At the GGA-PBE level, CdHgSeTe [R3m] shows an average volume per atom of 33.7 Å3/atom.

According to GGA-PBEsol, the (001) B1 YAs surface (11.5 Å thin film) has a near-Fermi-level density of states (DOS, window half-width ≈ 0.2 eV) of 0.101 states/eV per atom.

At the GGA-PBE level, ScNbO<sub>4</sub> [Pc] shows an average volume per atom of 11.4 Å3/atom.

At the GGA-PBEsol level, InGa<sub>2</sub>ScN<sub>4</sub> [P3m1] shows a cell length a of 3.343 Å, a c-axis length of 10.81 Å, a theoretical density of 5.635 g/cm^3, a mean distance to the closest neighbouring atom of 1.999 Å and a minimum nearest-neighbour distance of 1.937 Å.

At the HSE06@PBE level, Ge2N2O [Cmc21] shows a calculated width of the largest electronic gap close to E<sub>F</sub> of 3.848 eV and a calculated gap between the highest occupied and lowest unoccupied levels of 3.848 eV.

At the LDA level, Ti4S4Te3Se [P3m1] (remark: doubtful: it includes the strain energy of another functional's geometry) shows a formation energy per atom of -1.28 eV per atom.

According to HSE06@PBE, Al<sub>5</sub>PAs<sub>4</sub> [I-4] has a calculated E<sub>g</sub>^dir of 2.562 eV.

According to GGA-PBEsol, a neutral O vacancy (next to 1 Nb, 1 Ti and 1 W) in NbWTi2O8 [Cmmm] (24-atom cell) has an average displacement of first-nearest-neighbor atoms away from the defect site of -0.091 Å and a maximum atomic displacement in the host lattice of 0.191 Å.